Simulation summary

With r2SCAN, we obtain for K<sub>2</sub>AcScSe<sub>4</sub> [P2/m] an average distance from K to its 6 nearest neighbors of 3.349 Å.